Calculations on HgBr$_{2}$ (Cmc2$_{1}$) with DFT (r2SCAN) yield an effective hole mass m$_{h}$* along the direction of largest mass of 3.26 m0, an energy separation to the next band at the valence band maximum of 0.35 eV, a minimum interband spacing to the next-higher band over near-edge electron states of 0.97 eV, a minimum energy spacing between the highest and second-highest valence bands near the band edge of 0.00 eV, an average effective mass of the heavier carrier (r2SCAN) of 1.87 m0 and a heavier-to-lighter carrier mean effective mass ratio (r2SCAN) of 4.66.

With DFT (r2SCAN), we obtain for TlSr$_{2}$NbO$_{6}$ (P2$_{1}$/c) an effective hole mass m$_{h}$* along the direction of largest mass of 3.55 m0, an energy separation to the next band at the valence band maximum of 0.02 eV, a minimum interband spacing to the next-higher band over near-edge electron states of 0.00 eV, a minimum energy spacing between the highest and second-highest valence bands near the band edge of 0.00 eV, a splitting between the spin-up and spin-down conduction band minima of 0.00 eV and an abs(E$_{v}$↑ − E$_{v}$↓) of 0.00 eV.

Calculations on orthorhombic MgSiN2 (Pna21) with DFT (r2SCAN) yield an effective hole mass m$_{h}$* along the direction of largest mass of 3.16 m0, an energy separation to the next band at the valence band maximum of 0.00 eV, a minimum interband spacing to the next-higher band over near-edge electron states of 1.08 eV, a minimum energy spacing between the highest and second-highest valence bands near the band edge of 0.00 eV, a splitting between the spin-up and spin-down conduction band minima of 0.00 eV and an abs(E$_{v}$↑ − E$_{v}$↓) of 0.00 eV.

Calculations on BeTe (F-43m) with DFT (r2SCAN) yield an effective hole mass m$_{h}$* along the direction of largest mass of 0.407 m0, an energy separation to the next band at the valence band maximum of 0.00 eV and an n-type Fermi surface complexity factor N$_{v}$*K* of 4.7.

With DFT (r2SCAN), we obtain for Sr$_{2}$FeO$_{3}$ (Immm) (remark: or more) an effective hole mass m$_{h}$* along the direction of largest mass of 50 m0.

Calculations on Cs$_{2}$AgPbCl$_{5}$ (Ima2) with DFT (r2SCAN) yield an effective hole mass m$_{h}$* along the direction of largest mass of 34.44 m0, an energy separation to the next band at the valence band maximum of 0.02 eV, a minimum interband spacing to the next-higher band over near-edge electron states of 0.00 eV, a minimum energy spacing between the highest and second-highest valence bands near the band edge of 0.00 eV, a splitting between the spin-up and spin-down conduction band minima of 0.00 eV and an abs(E$_{v}$↑ − E$_{v}$↓) of 0.00 eV.

With DFT (r2SCAN), we obtain for SrGa$_{2}$Ge$_{2}$O$_{8}$ (P2$_{1}$/c) an effective hole mass m$_{h}$* along the direction of largest mass of 30.02 m0, an energy separation to the next band at the valence band maximum of 0.09 eV, a minimum interband spacing to the next-higher band over near-edge electron states of 1.73 eV, a minimum energy spacing between the highest and second-highest valence bands near the band edge of 0.00 eV, a splitting between the spin-up and spin-down conduction band minima of 0.00 eV and an abs(E$_{v}$↑ − E$_{v}$↓) of 0.00 eV.

Calculations on BaSnTe$_{2}$ (R-3m) with r2SCAN+rVV10 yield an effective hole mass m$_{h}$* along the direction of largest mass of 0.84 m0, an energy separation to the next band at the valence band maximum of 0.78 eV, a minimum interband spacing to the next-higher band over near-edge electron states of 0.37 eV, a minimum energy spacing between the highest and second-highest valence bands near the band edge of 0.62 eV, a splitting between the spin-up and spin-down conduction band minima of 0.00 eV and an abs(E$_{v}$↑ − E$_{v}$↓) of 0.00 eV.

With DFT (r2SCAN), we obtain for ZrO2 (P42/nmc) an effective hole mass m$_{h}$* along the direction of largest mass of 3.85 m0, an energy separation to the next band at the valence band maximum of 0.18 eV, a minimum interband spacing to the next-higher band over near-edge electron states of 0.45 eV and a minimum energy spacing between the highest and second-highest valence bands near the band edge of 0.00 eV.

With r2SCAN+rVV10, we obtain for Sr$_{2}$YH$_{7}$ (Imm2) an effective hole mass m$_{h}$* along the direction of largest mass of 0.36 m0, an energy separation to the next band at the valence band maximum of 1.99 eV, a minimum interband spacing to the next-higher band over near-edge electron states of 1.80 eV and a minimum energy spacing between the highest and second-highest valence bands near the band edge of 1.85 eV.

Calculations on inverse spinel Mg$_{2}$SnO$_{4}$ (Imma) with a calculation of effective masses (r2SCAN on HSE06's structure, without spin-orbit coupling) (remark: or more) yield an effective hole mass m$_{h}$* along the direction of largest mass of 50 m0.

With r2SCAN+rVV10, we obtain for Sc2CBr2 (P-3m1) an effective hole mass m$_{h}$* along the direction of largest mass of 12.41 m0, an energy separation to the next band at the valence band maximum of 0.00 eV, a minimum interband spacing to the next-higher band over near-edge electron states of 2.87 eV, a minimum energy spacing between the highest and second-highest valence bands near the band edge of 0.00 eV and a mean valence-band hole mass parallel to the layers of 0.78 m0.

With DFT (r2SCAN), we obtain for AuCl (I4$_{1}$/amd) an effective hole mass m$_{h}$* along the direction of largest mass of 1.92 m0, an energy separation to the next band at the valence band maximum of 0.68 eV, a minimum interband spacing to the next-higher band over near-edge electron states of 0.18 eV and a minimum energy spacing between the highest and second-highest valence bands near the band edge of 0.59 eV.

Calculations on BiI$_{2}$Br (Pnma) with r2SCAN+D4 (remark: or more) yield an effective hole mass m$_{h}$* along the direction of largest mass of 50 m0.

With DFT (r2SCAN), we obtain for TlBO$_{3}$ (R-3c) an effective hole mass m$_{h}$* along the direction of largest mass of 2.36 m0, an energy separation to the next band at the valence band maximum of 0.78 eV, a minimum interband spacing to the next-higher band over near-edge electron states of 3.28 eV and a minimum energy spacing between the highest and second-highest valence bands near the band edge of 0.46 eV.

With r2SCAN+rVV10, we obtain for MgTeO$_{4}$ (Cmmm) an effective hole mass m$_{h}$* along the direction of largest mass of 2.19 m0, an energy separation to the next band at the valence band maximum of 0.75 eV, a minimum same-k energy spacing from the lowest conduction band to the next near the conduction band minimum of 2.53 eV, a minimum energy spacing between the highest and second-highest valence bands near the band edge of 0.68 eV, a splitting between the spin-up and spin-down conduction band minima of 0.00 eV and an abs(E$_{v}$↑ − E$_{v}$↓) of 0.00 eV.